Simulation summary

| Crystal | Case | Functional | Remark | Result |
|---|---|---|---|---|
| diffusion of the Co self-interstitial along the coincidence interface of Si-terminated CoSi2(111) with N-terminated wurtzite AlN(000-1) | 9:13 heterointerface supercell, azimuthal angle 13.9°, misfit strain of 0.7% and 0.7% accommodated in AlN | RPBE | the same calculation in r2SCAN missed its lab check; an idealized interface | defect formation energy at the boundary minus that of the same defect in bulk CoSi<sub>2</sub> 0.14 eV |
| gaseous ReF6 | name: rhenium hexafluoride | binary-encounter-Bethe (BEB) theory on Hartree-Fock orbitals with an ωB97M-V threshold | not checked against measurements; Hartree-Fock's electronic state may differ from DFT's | total electron-impact ionization cross section at 100 eV 8.46 Å²; total electron-impact ionization cross section at 200 eV 8.22 Å²; total electron-impact ionization cross section at 500 eV 5.66 Å²; total electron-impact ionization cross section at 1000 eV 3.66 Å² |
| gaseous Ru(acac)2(CO) | name: bis(acetylacetonato)(carbonyl)ruthenium | ωB97M-V without VV10//ωB97X-D3(BJ) | not checked against measurements | rotationally averaged electronic polarisability in the static limit 28.9 Å3 |
| ZrO<sub>2</sub> with the monoclinic P21/c structure and 6.25% cationic substitution by Ce | polar-phase (001) in-plane lattice, ε<sub>∥</sub> = -1%, this phase in its lowest-energy epitaxial orientation, single quasirandom Zr<sub>30</sub>Ce<sub>2</sub>O<sub>64</sub> supercell | LDA | not checked against measurements | relative energy (polar Pca2_1 film = 0) -15.4 meV per formula unit |
| hydroxylated monoclinic ZrO2(-111), with 4.5 bridging OH per nm², carrying the product of O-H* + Ru(EtCp)2 → O-Ru(EtCp)* + EtCpH | reaction Ru(EtCp)* + H2 → RuH* + EtCpH, 1.33 nm² slab cell, gas phase at 10 Pa | transition-state theory on HSE06-D3(BJ)//r²SCAN+rVV10 | not checked against measurements; the precursor's own reaction is doubtful | k<sub>B</sub> T² d ln k<sub>des</sub>/dT for the gaseous product at 250 °C 2.74 eV; base-10 logarithm of the product desorption rate constant in s⁻¹ at 250 °C -7.4 |
| a single Cu adatom at a B step (with a triangular microfacet) of Ir(111) | - | r²SCAN+rVV10 | the program warned about an electronic state | adsorption energy difference between the foot of the step and the terrace (step minus terrace, negative if the step is favored) -0.694 eV |
| bare NiSi(010), in the setting Pnma, whose b is the shortest axis | C atom (bonded to 3 H and Si) of intact adsorbed SiMeCl3, coverage 0.89 per nm² | r²SCAN on r²SCAN+rVV10 geometries | the thin slab distorts; the surface is metastable, as it has a lower form; at best metastable, as a reacted form is lower | ground-state q<sub>Bader</sub>(C) -0.76 e; final-state partial charge on C from Bader analysis, including the charge of the core hole -1.41 e; increase in the adsorbate's Bader electron population with the core hole (an overestimate of the charge transfer) 0.59 |
| surface-bound Nb[N(CH<sub>3</sub>)<sub>2</sub>]5 on NbSi<sub>2</sub>(10-12) with silicon termination | - | rev-vdW-DF2 | this method missed its lab check on binding energies | harmonic-oscillator adsorption free energy at 10 Pa, 200 °C 0.48 eV; harmonic-oscillator adsorption free energy at 10 Pa, 300 °C 0.77 eV; harmonic-oscillator adsorption free energy at 10 Pa, 400 °C 1.06 eV |